Calculated properties

According to LAK on r2SCAN geometries, a Ga atom (bonded to 4 O; to 5 O without the defect; 3.75 Å from the defect) at an O vacancy holding one H (charge -1; as H on metal; the missing O was bonded to 2 Ga and 1 Zn; nearest metals Ga at 1.3 Å, Ga at 1.7 Å, Zn at 2.1 Å, Ga at 3.0 Å and Ga at 3.5 Å) in amorphous In-Ga-Zn oxide (In:Ga:Zn = 1:4:1) (remark: such values missed their lab check; a learned potential made the glass; metals trap two of the electrons, and in HSE06 such forms are almost never as stable as charge +1) has a ⁷¹Ga quadrupole coupling constant (C_Q) of 20.2 MHz.
At the PBE0-D3(BJ)/SMD//B3LYP-D4 level, the breaking of the Sn-O bond in a cluster model of SnO2, Sn(OH)3-OSn(OH)3, on reaction with HF2⁻ in the aqueous phase (extra explicit waters: 2, etchant: 1 M, path: new group binds to the metal first) (remark: this method missed its lab check; the metal has fewer neighbors than in many solids, so may react far more easily than its film; the metal may hold too few waters; ωB97M-V's barriers on metals are below measured ones; forms with a further bridge, which can be much lower, were left out) shows a ΔG‡ at 25 °C (maximum rise in G from the reactants or any prior minimum) of 51.6 kJ/mol and a log10 of the per-bond transition state theory rate in s⁻¹ at 25 °C in 1 M etchant of 3.8.
At the PBEsol level, Ru72Si18O10 with an amorphous structure (rapidly cooled from the liquid state) (remark: its elements have begun to separate, so it may depend on the cell's size; a learned potential made the glass) shows a density (ρ) of 9.99 g/cm³.
At the LAK ΔSCF on r2SCAN geometries level, an In atom (neighbours O at 2.12, 2.14, 2.16, 2.17, 2.19 and 2.28 Å; nearest metal In at 3.13 Å; 2.7 Å from the defect) at interstitial H (charge +1; as a hydroxyl; nearest metals In at 2.6 Å, In at 2.7 Å, In at 2.7 Å, In at 2.8 Å and In at 2.8 Å) in amorphous oxide of In and Zn in the atomic ratio 5:1 (remark: not checked against measurements; a learned potential made the glass; without the cell's charged background, about 0.2 eV higher per unit of positive charge) shows an In 3d core-level binding energy shift relative to the In average in the defect-free film of -0.37 eV.
At the DD-PBE0 on HSE06 geometries level, a Ni(La) center in hexagonal lanthanum oxide (charge +1, spin 2, about Cs symmetry, nucleus: La with 7 O at 2.32 to 2.68 Å, 5.97 Å from the atom with the most spin) (remark: hardly checked against measurements for such a metal; a lower, rearranged state exists; the isotropic part lacks core polarization) shows a ¹³⁹La Fermi contact hyperfine coupling of -0.75 MHz and an anisotropic ¹³⁹La hyperfine coupling constant b (A∥ = a + 2b) of 7.01 MHz.
At the r2SCAN+rVV10 level, polar orthorhombic (Pca21) Hf0.5Zr0.5O2 with Sr on 3.12% of the cation sites, compensating vacancies on 1.56% of the O sites and uncompensated vacancies on 3.12% of the O sites (stress-free, one quasi-random Zr16Hf15SrO61 cell) shows a volume/cation of 33.63 Å³ and an average anion off-centering along the polar direction, relative to the fluorite sites of 0.275 Å.
According to TASK on r2SCAN geometries, GaP (F-43m) with C replacing 1.56% of the P atoms (3.9×10²⁰ cm⁻³) (neutral dopants arranged periodically, fixed undoped r2SCAN cell, without spin-orbit interaction) (remark: the same calculation in HSE06 missed its lab check) has a hole conductivity effective mass of 0.430 mₑ and a plasma energy Ep without background dielectric screening of 1.11 eV.
At the B3LYP-D4/C-PCM with no outer waters level, the aqueous [TeOCl(OH)2(H2O)]⁻ ion (spin singlet, distorted square-pyramidal coordination) shows a tellurium–chlorine bond length of 2.854 Å, a Te–O bond length for the oxo ligand of 1.849 Å, a shortest distance from Te to a coordinated hydroxide oxygen of 2.009 Å, a maximum Te–OH bond distance of 2.043 Å and a Te–OH2 bond length of 2.846 Å.
At the level of a mean-field microkinetic model on optB88-vdW//rev-vdW-DF2 (worse than guessing on published processes), thermal ALD of Ni2Al3 on Al-terminated Ni2Al3(10-11) from NiCp(NO), then Al(CH3CH(CH2)CH3)3 (doses: 10 Pa for 2 s then 100 Pa for 10 s, with 5 s purges) (remark: this model missed its lab check; growth from the precursor alone may be false; the model has no sink for the precursor's carbon, so any that stays limits growth; no growth of Ni2Al3, with solid AlN favoured; that may be false, as this functional puts deposition too far uphill; the co-reactant alone keeps depositing its own metal) shows a net per-cycle Al growth at 100 °C of 0.00 atoms/nm², a net per-cycle Ni growth at 100 °C of 0.00 atoms/nm², a net per-cycle Al growth at 200 °C of 0.00 atoms/nm² and a net per-cycle Ni growth at 200 °C of 0.00 atoms/nm².
According to r2SCAN on r2SCAN+rVV10 geometries, 2H-MoS2 (P63/mmc) substitutionally doped with rhenium to 7.7×10²⁰ cm⁻³ (4.17% of the molybdenum sites) (layered bulk crystal, periodic neutral dopants, pristine r2SCAN+rVV10 cell, no SOC) (remark: the same calculation in HSE06 missed its lab check) has an electron optical mass parallel to c for the rigid-band host at equal carrier concentration of 0.944 mₑ and an in-plane (⊥ c) electron optical mass for the rigid-band host at equal carrier concentration of 0.632 mₑ.
According to LAK on r2SCAN geometries, the O atom (of those within 4 Å) whose 1s level changes most at an O vacancy (charge +2) in amorphous oxide of In and Zn in the atomic ratio 1:1 (remark: such values missed their lab check; a learned potential made the glass; some sites aren't minima in HSE06; some sites include a lasting rearrangement of the glass) has a mean absolute nuclear quadrupole coupling constant C_Q of oxygen-17 across the 8 sites bonded to 3 indium and 1 zinc neighbours of 2.29 MHz and a mean absolute nuclear quadrupole coupling constant C_Q of oxygen-17 across the 6 sites bonded to 1 indium and 3 zinc neighbours of 2.64 MHz.
At the r2SCAN+rVV10 level, a top Al atom (originally bonded to 3 F and 3 O) carrying 1 CH3 (the surface has 1 F fewer) on fluorinated α-Al2O3 (0001) surface with an F coverage of 10.2 nm⁻² (on a reconstructed surface, cell area 1.37 nm²) (remark: a state may be metastable; the surface has many rebuilt forms, and lower ones may exist) shows an outward displacement of the Al atom of 0.13 Å.
According to HSE06, a W(Al) center in aluminum nitride (charge +1, spin 1, about C3v symmetry, nucleus: Al with 4 N at 1.87 to 1.90 Å, 3.19 Å from the atom with the most spin, mean of 6 alike) (remark: the isotropic part lacks core polarization) has an aluminum-27 A-tensor principal value closest to zero of 8.73 MHz, an aluminum-27 A-tensor principal value ranked second by magnitude of 9.20 MHz and an aluminum-27 A-tensor principal value with the largest magnitude of 11.9 MHz.
According to binary-encounter-Bethe (BEB) theory on G0W0 levels//ωB97X-D3(BJ), gaseous TaS2 (name: tantalum disulfide) (remark: not checked against measurements) has a rate coefficient for ionization by electron impact (Maxwell–Boltzmann distribution, k_BT_e = 2 eV) of 9.7e-16 m³/s, a rate coefficient for ionization by electron impact (Maxwell–Boltzmann distribution, k_BT_e = 3 eV) of 6.4e-15 m³/s, a rate coefficient for ionization by electron impact (Maxwell–Boltzmann distribution, k_BT_e = 5 eV) of 3.3e-14 m³/s and a rate coefficient for ionization by electron impact (Maxwell–Boltzmann distribution, k_BT_e = 10 eV) of 1.4e-13 m³/s.
At the G0W0@ωB97X-D3(BJ)//ωB97X-D3(BJ) level, gaseous Co(CO)(NO)(NMe3) (name: carbonyl(nitrosyl)(trimethylamine)cobalt) (remark: not checked against measurements; spin-contaminated) shows an IE of occupied level 7, numbered from the top with degenerate levels merged of 8.3 eV, an IE of occupied level 8, numbered from the top with degenerate levels merged of 8.3 eV, an IE of occupied level 9, numbered from the top with degenerate levels merged of 8.7 eV, an IE of occupied level 10, numbered from the top with degenerate levels merged of 9.5 eV, an IE of occupied level 11, numbered from the top with degenerate levels merged of 11.2 eV and an IE of occupied level 12, numbered from the top with degenerate levels merged of 11.5 eV.
According to rev-vdW-DF2, atomic I adsorbed on Si-terminated NbSi2(10-12) precovered with 13.7 Si per nm² (surface cell area 1.53 nm²) (remark: the surface itself rearranges; the layer has a lower arrangement that the search missed) has a minimum adsorbate–surface I–Si distance of 2.51 Å.
At the r²SCAN level, vacancy-mediated migration of Li in titanium monosilicide [No. 62] (Si-site substitution plus Si vacancy, b < c < a cell convention) shows a Bader atomic charge of lithium in the transition-state configuration of 0.82 e, a Li magnetic moment at the saddle point of 0.01 Bohr magnetons, a relaxation volume ΔV_rel at the transition state of 0.8 Å³, a nearest lithium-silicon distance at the transition state of 2.34 Å and a nearest lithium-titanium distance at the transition state of 2.61 Å.
According to RPBE//rev-vdW-DF2, RhO(CH2CHCHCH2)* dissociation into RhO* and CH2CHCHCH2* on Rh(100) (remark: this method puts whole depositions too far uphill) has a surface reaction energy ΔE, each adsorbate in its own cell of -0.07 eV.
According to r2SCAN+rVV10, the band of the Ga-O stretch of O bonded to Ga and W (one mode per cell) at the reacting site before the step O-WF5* + H2O → O-WF4(OH)* + HF (earlier: WF6 binds at O-H and loses F as HF) on OH-terminated amorphous InGaZnO4 (6.9 OH nm⁻²) (cell area 1.2 nm²) (remark: such values missed their lab check in r2SCAN+rVV10; one small patch, and a learned potential made the glass; less sure, as it couples to atoms that were held) has an ω_harm of 460 cm^-1 and a harmonic wavenumber after deuteration (H → D) of 460 cm^-1.
According to RPBE on rescaled rev-vdW-DF2 geometries, silver incorporated substitutionally at one lattice site 1.7 Å into ferromagnetic nickel from its (100) surface (remark: the same calculation in rev-vdW-DF2 missed its lab check on pure metals) has an energy to replace one nickel atom with silver, using solid silver and ferromagnetic solid nickel as reservoirs of 1.22 eV and a segregation energy E_seg with respect to the same type of site at a depth of 5.2 Å (negative if this site is favoured) of 0.12 eV.
At the r2SCAN+rVV10 level, an antiparallel bilayer of CdI2-type ZnCl2 on GaS sliding from AbbA BaC to AbbA CbA stacking (stacking listed bottom to top, anions in uppercase, layers strained to a common in-plane lattice constant) (remark: not checked against measurements; the shear stress is rough) shows a peak interlayer shear stress (out of AbbA BaC stacking) of 263 MPa.
According to r2SCAN+rVV10, the band of the rock of NH2 bonded to Hf and N (mixed with the twist of NH2 bonded to Hf and N; one mode per cell) at the reacting site after the step N-HfCl3* + N2H4 → N-HfCl2(NHNH2)* + HCl (earlier: HfCl4 binds at N-H and loses Cl as HCl) on β-Si3N4(0001) with NH2 and NH coverages of 6.0 and 6.0 nm⁻² (cell area 1.5 nm²) (remark: the product may have lower forms; less sure, as it couples to atoms that were held) has a relative weight of the specified vibration in the band of 49 %.
According to r2SCAN on HSE06 geometries, an Ir(i) center in baddeleyite-type hafnium oxide (charge state +2, total spin 1/2, approximate point group Ci (-1)) has a total spin population on the Hf atoms of 0.00 electrons, a total spin population on the Ir atoms of 0.75 electrons and a total spin population on the O atoms of 0.25 electrons.
According to optB86b-vdW, monolayer SnSSe on monolayer SnS2, Se-Sn-S from the bottom, in AbC CbA stacking (stacking listed bottom to top, anions in uppercase, layers strained to a common in-plane lattice constant) (remark: not checked against measurements; sensitive to the choice of valence shells) has a stacking energy with respect to AbC AcB of 87.62 meV per unit cell and a spacing of the atomic planes bounding the van der Waals gap of 3.747 Å.
According to LAK on r2SCAN geometries, a Ga atom (bonded to 4 O; 2.69 Å from the defect) at interstitial H (charge -1; as a hydroxyl; nearest metals Zn at 2.3 Å, Zn at 2.4 Å, Ga at 2.7 Å, Zn at 2.9 Å and Ga at 3.0 Å) in a-In–Ga–Zn–O with cation ratio In:Ga:Zn = 2:1:3 (remark: such values missed their lab check; a learned potential made the glass; it may ionize in a larger cell; metals trap two of the electrons, and in HSE06 such forms are almost never as stable as charge +1) has a ⁷¹Ga quadrupole coupling constant (C_Q) of 18.4 MHz.
According to r2SCAN molecular dynamics, the recoil ejection of Si from the surface of α-cristobalite SiO2(101) with 4.9 F per nm², then modified (O replaced by 2 F: 0.6 per nm²) (kick along the outward normal to the Si atom and not to its ligands, which has 2 Si-O and 2 Si-F bonds to the surface or its ligands and lies 1.00 Å below the highest atom, 1.63 nm² cell at 0 K, one trajectory after a recoil of 20.26 eV, the departing fragment being the kicked atoms with any ligands that hung on them, less any that have broken away) has a surface-normal kinetic energy of the escaping fragment at 11.41 fs of 5.43 eV, a surface-normal kinetic energy of the escaping fragment at 25.78 fs of 3.67 eV, a surface-normal kinetic energy of the escaping fragment at 42.79 fs of 2.79 eV, a surface-normal kinetic energy of the escaping fragment at 61.05 fs of 2.21 eV and a surface-normal kinetic energy of the escaping fragment at 80.34 fs of 2.00 eV.
At the HSE06 on r2SCAN geometries level, an In atom (bonded to 5 O and 1 H; to 5 O without the defect; 2.27 Å from the defect) at interstitial H (charge -1; as H on metal; nearest metals Zn at 1.7 Å, Zn at 1.9 Å, In at 2.3 Å, Ga at 2.4 Å and Zn at 3.1 Å) in a-In–Ga–Zn–O with cation ratio In:Ga:Zn = 5:1:3 (remark: such values missed their lab check, which had only other elements; a learned potential made the glass; usually not the lowest form at this charge) shows a ¹¹⁵In NQCC (C_Q) of -83 MHz.
According to PW6B95-D3(BJ)//ωB97X-D3(BJ), an intermediate of the gas-phase ligand exchange Ru(acac)2(CO)2 + AlH3 → RuH(acac)(CO)2 + AlH2(acac) (singlet, with both the old and the new bonds; acac: acetylacetonate) (remark: not checked against measurements) has an enthalpy at 298 K with respect to the infinitely separated reactants of -169.1 kJ/mol.
At the PBE0-D3(BJ)/SMD//B3LYP-D4 level, the aqueous cleavage of the Si-Cl bond of Si(SiH3)3-Cl (a cluster model of silicon after a halogen's etch) by acid hydrolysis with H3O⁺ (6 further explicit waters, etchant at 1 mol/L, direct path with no adduct) (remark: this method missed its lab check; the change with temperature is unreliable; probably too high, as the hydronium must stay beside the bond) shows a log10 of the per-bond transition state theory rate in s⁻¹ at 80 °C in 1 M etchant of 4.0 and a log10 of the per-bond transition state theory rate in s⁻¹ at 160 °C in 1 M etchant of 3.8.
At the optB88-vdW//rev-vdW-DF2 level, IrCl(ads) on (Al,Ir)-terminated IrAl(110) with I preadsorbed at 3.9 nm⁻² (surface cell area 1.02 nm²) (remark: the same calculation in rev-vdW-DF2 missed its lab check on clean surfaces) shows an E_f [reference phases: Ir(s), HCl(g), H2(g)] of 0.24 eV and a weakening of adsorption relative to the clean surface (positive if weaker) of 0.28 eV.
According to DD-r2SCAN, Ca on La's site in rhombohedral LaAlO3 [R-3c] (in its lowest form at each charge) (remark: rough, as the host's stress is far from linear; not checked against measurements) has a lowest principal value of the elastic dipole tensor for q = -1, EF = E_VBM (positive = expansive) of -2.8 eV, an intermediate principal component of the defect elastic dipole in charge state -1, Fermi energy at the valence-band maximum, positive for a defect that expands the host of -2.8 eV and a largest principal value of the elastic dipole tensor in charge state -1 with the Fermi level at the VBM (positive for lattice expansion) of -2.3 eV.
At the HSE06 (partly with r2SCAN force constants) + T-matrix and Boltzmann transport level, a Sc(In) center in c-indium oxide (In site with C2 symmetry, charge state +2, free-carrier scattering neglected, defect concentration 1 × 10²⁰ cm⁻³) (remark: the same calculation in r2SCAN missed its lab check on dopants that give free carriers) shows an average mass-only phonon-defect scattering rate at 0.5 THz of 0.0053 ns⁻¹, an average mass-only phonon-defect scattering rate at 1 THz of 0.081 ns⁻¹, an average mass-only phonon-defect scattering rate at 1.5 THz of 0.40 ns⁻¹, an average mass-only phonon-defect scattering rate at 2 THz of 1.2 ns⁻¹, an average mass-only phonon-defect scattering rate at 3 THz of 6.6 ns⁻¹ and an average mass-only phonon-defect scattering rate at 4 THz of 26 ns⁻¹.